Computed values

Compound	System	Method	Remark	out-of-plane polar offset Δz(cation–anion) at cation plane 7 [Å]	out-of-plane polar offset Δz(cation–anion) at cation plane 8 [Å]
wurtzite AlN(0001) capacitor with Ru(0001) electrodes under short-circuit boundary conditions	8 cation planes thick, hcp Ru strained to fit the film, abrupt single-domain model, with 1 N added for each outermost cation at its top interface, polarized away from the top interface, planes counted from the interface that the polarization points away from	r2SCAN+rVV10	not checked against measurements	0.59	0.63
a shorted capacitor of wurtzite Al0.67Sc0.33N (0001) between Ti-ended TiN(111) electrodes	8 cation planes thick, ordered alloy with zigzag chains of the rarer cation, rock-salt TiN strained to fit the film, abrupt single-domain model, polarized from bottom to top, with one N vacancy in the layer of cation plane 2 from the bottom, one per 55 Å², neutral cell, planes counted from the interface that the polarization points away from	r2SCAN+rVV10	not checked against measurements; the electrode is strained by up to 5.6%	0.54	0.58
WZ Al0.86B0.14N(0001) between Mo-terminated MoN(0001) plates with no voltage across them	8 cation planes thick, ordered alloy with zigzag chains of the rarer cation, NiAs-type MoN strained to fit the film, single domain, planes counted from the interface that the polarization points away from	r2SCAN+rVV10	not checked against measurements; the electrode is strained by up to 6.4%; an interface reacted	0.56	0.53